| Formula | System | Theory | Remark | c-axis longitudinal acoustic velocity with piezoelectric stiffening [km/s] |
|---|---|---|---|---|
| wurtzite AlN with Hf on 6.25% of the cation sites and compensating vacancies on 2.08% of the cation sites | (0001) film at -2% biaxial strain, one quasi-random Al44Hf3N48 cell | DFT-LDA | not checked against measurements | 9.84 |
| wurtzite-structure GaN containing 4.17 at.% calcium and 4.17 at.% silicon relative to total cations | zero stress, one Ga₄₄Ca₂Si₂N₄₈ special quasirandom structure (SQS) | HSE | not checked against measurements | 8.09 |
| wurtzite Al₀.₈₃Sc₀.₁₇N doped with O (6.25% of anion sites), charge-compensated by cation vacancies (2.08% of cation sites) | zero stress, one Al₃₉Sc₈N₄₅O₃ special quasirandom structure (SQS) | r2SCAN+rVV10 | - | 9.69 |
| wurtzite AlN with Mg on 18.8% of the cation sites and compensating vacancies on 6.25% of the N sites | stress-free, one quasi-random Al39Mg9N45 cell | HSE | - | 9.75 |
| wurtzite-structure GaN containing 4.17 at.% zinc and 4.17 at.% titanium relative to total cations | zero stress, one Ga₄₄Zn₂Ti₂N₄₈ special quasirandom structure (SQS) | GGA-PBEsol | not checked against measurements | 7.83 |
| w-Al₀.₆₇Sc₀.₃₃N:Y with Y at 8.33% of cation sites | (0001) film, in-plane biaxial strain 0%, a single quasi-random Al₂₈Sc₁₆Y₄N₄₈ configuration | r2SCAN+rVV10 | not checked against measurements | 8.33 |
| wurtzite Al0.67Sc0.33N with Ca on 4.17% of the cation sites and O on 4.17% of the anion sites | stress-free, one quasi-random Al30Sc16Ca2N46O2 cell | HSE | - | 8.56 |
| Zn-doped wurtzite Al₀.₇₅Sc₀.₂₅N with 6.25% cation substitution and compensating N vacancies on 2.08% of N sites | zero stress, one Al₃₃Sc₁₂Zn₃N₄₇ special quasirandom structure (SQS) | DFT-LDA | - | 8.71 |